{"formula": "RuNi8", "sg": "I4/mmm", "xc": "PBEsol", "reflectance R at λ = 589 nm [%]": 71.72, "real part of the complex refractive index at 589 nm": 2.417, "imaginary refractive index (589 nm)": 4.744, "real part of the complex refractive index at 193 nm": 1.185, "imaginary refractive index (193 nm)": 2.118}
{"formula": "BaCdO2", "sg": "P4/nmm, No. 129", "case": "on the lattice of BaZnO2", "xc": "HSE06+BSE", "reflectance R at λ = 589 nm [%]": 14.50, "real part of the complex refractive index at 589 nm": 2.230}
{"formula": "scheelite-type LuVO4", "xc": "HSE06+BSE", "reflectance R at λ = 589 nm [%]": 15.65, "real part of the complex refractive index at 589 nm": 2.309}
{"formula": "Al2Zr2TeSe", "sg": "P4mm, No. 99", "case": "+2% biaxial strain in the (110) plane, other dimensions held", "xc": "r²SCAN", "reflectance R at λ = 589 nm [%]": 57.81, "real part of the complex refractive index at 589 nm": 2.576, "imaginary refractive index (589 nm)": 3.411, "real part of the complex refractive index at 193 nm": 1.393, "imaginary refractive index (193 nm)": 2.397}
{"formula": "Ag4CuAl5", "sg": "P4/mmm", "xc": "r²SCAN", "reflectance R at λ = 589 nm [%]": 74.67, "real part of the complex refractive index at 589 nm": 1.591, "imaginary refractive index (589 nm)": 4.292, "imaginary refractive index (193 nm)": 1.671}
{"formula": "Ga3Al3N5P", "sg": "Pmm2, No. 25", "xc": "TPSS", "reflectance R at λ = 589 nm [%]": 19.17, "real part of the complex refractive index at 589 nm": 2.553, "imaginary refractive index (589 nm)": 0.097, "real part of the complex refractive index at 193 nm": 2.496, "imaginary refractive index (193 nm)": 1.928}
{"formula": "Ir7Hg", "sg": "Fm-3m, No. 225", "case": "-1.5% biaxial strain in the (111) plane", "xc": "PBEsol", "reflectance R at λ = 589 nm [%]": 76.28, "real part of the complex refractive index at 589 nm": 2.371, "imaginary refractive index (589 nm)": 5.351, "real part of the complex refractive index at 193 nm": 1.196, "imaginary refractive index (193 nm)": 1.847}
{"formula": "Pt4Ag3Sn", "sg": "I4/mmm, No. 139", "case": "-2.4% biaxial strain in the (110) plane", "xc": "PBEsol", "reflectance R at λ = 589 nm [%]": 59.43, "real part of the complex refractive index at 589 nm": 2.644, "imaginary refractive index (589 nm)": 3.576, "real part of the complex refractive index at 193 nm": 1.633, "imaginary refractive index (193 nm)": 1.661}
{"formula": "Zn3SnSi2O8", "sg": "C2/m, No. 12", "xc": "r²SCAN", "reflectance R at λ = 589 nm [%]": 12.64, "real part of the complex refractive index at 589 nm": 2.104, "imaginary refractive index (589 nm)": 0.000, "real part of the complex refractive index at 193 nm": 1.899, "imaginary refractive index (193 nm)": 0.575}
{"formula": "Mg2HgMnTe4", "sg": "P3m1, No. 156", "xc": "M08-SO", "remark": "not the ground state", "reflectance R at λ = 589 nm [%]": 16.66, "real part of the complex refractive index at 589 nm": 2.379, "imaginary refractive index (589 nm)": 0.000, "real part of the complex refractive index at 193 nm": 2.493, "imaginary refractive index (193 nm)": 1.185}
{"formula": "TiSnS2Te2", "sg": "P-3m1", "xc": "PBEsol", "reflectance R at λ = 589 nm [%]": 45.27, "real part of the complex refractive index at 589 nm": 3.830, "imaginary refractive index (589 nm)": 2.159, "real part of the complex refractive index at 193 nm": 0.928, "imaginary refractive index (193 nm)": 2.213}
{"formula": "PbTiSe3", "sg": "Pm-3m, No. 221", "xc": "r²SCAN", "reflectance R at λ = 589 nm [%]": 52.03, "real part of the complex refractive index at 589 nm": 2.517, "imaginary refractive index (589 nm)": 2.936}